PCl3 [P21]; r²SCAN+D4; lattice energy U_L: 42.5 kJ/mol
As4O4F12 [C222]; r²SCAN+D4; lattice energy U_L: 92.8 kJ/mol
Hg7O6Cl2 [P-1]; r²SCAN; lattice energy U_L: 378.7 kJ/mol
NO2Br [Pnma]; r²SCAN+rVV10; lattice energy U_L: 39.8 kJ/mol; lattice energy E_latt excluding the dispersion term: 15.7 kJ/mol
Hg7O6F2 [C2]; r²SCAN+D4; lattice energy U_L: 547.8 kJ/mol
POBr3 [Pnma]; r²SCAN+D4; lattice energy U_L: 64.0 kJ/mol
SiF4 [I-43m]; r²SCAN+rVV10; lattice energy U_L: 41.6 kJ/mol; lattice energy E_latt excluding the dispersion term: 22.0 kJ/mol
HgCl [I4/mmm]; r²SCAN+D4; lattice energy U_L: 148.3 kJ/mol
C5Cl5 [Cm]; r²SCAN+rVV10; lattice energy U_L: 77.8 kJ/mol